Computed values

We ran r²SCAN on CdP2 (Pna21) and found that its distance to the next valence band is 0.15 eV. We ran r²SCAN+rVV10 on RbTmGeTe3 (P21/m) and found that its distance to the next valence band is 0.00 eV.